DFT results

According to r2SCAN+U, KSrTiOsO6(110) in #216 has a vacuum work function of 4.22 eV.

At the DFT (r2SCAN) level, Na2Mn2GaTe5(100) in #5 shows a vacuum work function of 5.14 eV.